Computed values

Crystal & Space group & Case & Method & Remark & Result \\
\hline
gas-phase In(CH$_3$)Cl$_2$ + Al(CH$_3$)$_3$ ligand-exchange product complex before dissociation into In(CH$_3$)$_2$Cl and Al(CH$_3$)$_2$Cl & - & singlet & PBE0-D3(BJ)//ωB97X-D3(BJ) & not checked against measurements & ΔH(298 K) relative to separated reactants -176.9 kJ/mol \\
amorphous HfO2 on amorphous InGaZn4O7 & - & O atom (bonded to 1 Ga at 1.83 Å and 2 Hf at 2.16 to 2.25 Å; 3.1 Å from the defect's centre; 0.8 Å into the amorphous HfO2 from the interface) at In on Hf's site (charge -1; 0.6 Å into the amorphous HfO2 from the interface) in a stack & HSE06 ΔSCF & atoms' shifts narrowly missed their lab check; one small model of the interface & O 1s core-level shift (CLS) referenced to the same atom in the defect-free cell -0.12 eV \\
amorphous oxide with a metal composition of In:Ga:Zn = 1:2:1 & - & O atom (bonded to 2 Ga and 1 Zn; 3.76 Å from the defect) at interstitial H (charge -1; as a hydroxyl; nearest metals Ga at 2.4 Å, Zn at 2.6 Å, In at 3.0 Å, Ga at 3.1 Å and Ga at 3.5 Å) & r2SCAN & such values missed their lab check; a learned potential made the glass; it may ionize in a larger cell; metals trap two of the electrons, and in HSE06 such forms are almost never as stable as charge +1 & oxygen-17 quadrupolar coupling C_Q 5.40 MHz; asymmetry parameter of the nuclear quadrupole interaction 0.68 \\
amorphous oxide with a metal composition of In:Ga:Zn = 3:1:1 & - & O atom (bonded to 4 In; 3.44 Å from the defect) at interstitial H (charge +1; as a hydroxyl; nearest metals In at 2.3 Å, In at 2.6 Å, In at 2.7 Å, In at 2.9 Å and In at 3.3 Å) & HSE06 on r2SCAN geometries & such values missed their lab check; a learned potential made the glass; includes a lasting rearrangement of the glass & oxygen-17 quadrupolar coupling C_Q 2.11 MHz \\
the aqueous equilibrium [Au(C3H4N2)(H2O)]⁺ ⇌ [Au(C3H4N2)(OH)] + H⁺ & - & ligand, in any protonation state: pyrazole & ωB97M-V/C-PCM//B3LYP-D4 with no outer waters and a literature proton hydration energy & the same calculation in ωB97M-V/SMD missed its lab check & ionisation constant pKa at 25 °C 1.4 \\
MoN & Pnma & Cr on Mo's site, rich limits set by the pure elements or spontaneous vacancies, ignoring other compounds & RPBE on r2SCAN geometries & not checked against measurements; the perfect host can distort, which makes this less sure & Cr impurity formation energy in the Mo-rich limit, referenced to bulk Cr 0.08 eV; Cr impurity formation energy in the N-rich limit, referenced to bulk Cr -0.36 eV \\
zinc-blende ZnS & #216 & Zn-site Ti ($\mathrm{Ti_{Zn}}$), charge +2, atom: Zn with 4 S at 2.30 to 2.46 Å, 3.9 Å from the defect & r2SCAN & - & ground-state Bader charge of Zn 0.94 e; Δq$_{Bader}$(Zn) relative to the pristine bulk 0.00 e \\
antipolar orthorhombic (Pbca) ZrO2 with Si on 3.12% of the cation sites and Ce on 3.12% of the cation sites & - & stress-free, one quasi-random Zr30SiCeO64 cell & PBEsol & not checked against measurements & relative energy (polar Pca2_1 phase = 0) 4.8 meV per formula unit \\
otherwise H-covered Ge(110) & - & reaction Br* + H* → HBr(g) (recombinative desorption) at two top atoms that face each other across a trough (Ge-Br and Ge-H), 1.36 nm² cell & RPBE//r2SCAN+rVV10 & not checked against measurements & energy change of reaction, final state = separated products 1.89 eV; reaction energy with products still adsorbed 1.93 eV; energy needed to release the adsorbed product into the gas phase -0.04 eV \\
tetragonal (P42/nmc) HfO$_2$ co-doped with 12.5 at.% Sc and 6.25 at.% Mo (cation basis) & - & stress-free, one quasi-random Hf26Sc4Mo2O64 cell & r2SCAN+rVV10 & the tetragonal cell is distorted, and is tetragonal only on average & average effective coordination number of O 3.2; mean bond length around O 2.107 Å \\
bare anatase TiO2(101) & - & recoil ejection of O from the surface, kick along the outward normal to the O atom, which has 2 O-Ti bonds to the surface and is outermost, 1.16 nm² cell at 0 K & r2SCAN molecular dynamics & not checked against measurements & estimated residual outward kinetic energy of O after escape, for a recoil energy of 9.947 eV 0.39 eV; estimated residual outward kinetic energy of O after escape, for a recoil energy of 12.21 eV 2.90 eV \\
Ni2Al3 & P-3m1 & free-standing 0.84 nm diameter [0001] nanowire, 20 atoms per repeat, as Al12Ni8, 300 K, current along the wire, by projection on atomic spheres & r2SCAN & - & relative contribution of under-coordinated atoms to the ballistic conductance 81.0 % \\
amorphous oxide with a metal composition of In:Ga:Zn = 1:3:2 & - & O atom (bonded to 1 In, 1 Ga and 2 Zn at 1.87 to 2.24 Å), defect-free, quenched sample 8 & LAK on r2SCAN geometries & such values missed their lab check; a learned potential made the glass & oxygen-17 quadrupolar coupling C_Q -1.32 MHz \\
solid Fe(C8H13O3)3 (C8H13O3 has SMILES CC([O-])=CC(=O)OC(C)(C)C) & - & molecular crystal, space group P21/c, 4 formula units per primitive cell & rev-vdW-DF2 & - & calculated density 1.334 g/cm^3; unit-cell length along the unique axis 15.914 Å \\
P21/c monoclinic phase of ZrO$_2$ with La dopants on 6.25% of cation sites and Nb co-dopants on 6.25% & - & clamped to the polar phase's (001) plane at -2% biaxial strain, in its own lowest orientation, one quasi-random Zr28La2Nb2O64 cell & r2SCAN & not checked against measurements & ΔE relative to the polar Pca2_1 film -22.6 meV per formula unit \\
a-Al$_2$O$_3$/a-InGaZnO$_4$ stack & - & O atom (bonded to 1 Zn at 1.94 Å, 1 Ga at 1.99 Å and 1 In at 2.10 Å; 2.8 Å from the defect's centre; 6.6 Å into the amorphous InGaZnO4 from the other interface) at an O vacancy with added 2 H (charge +4; 6.3 Å into the amorphous InGaZnO4 from the interface) in a stack & HSE06 ΔSCF & atoms' shifts narrowly missed their lab check; one small model of the interface; includes a wider rearrangement of the stack; an unsure alignment; the passivant doesn't stay bonded at the defect & O 1s core-level shift (CLS) referenced to the same atom in the defect-free cell 1.16 eV \\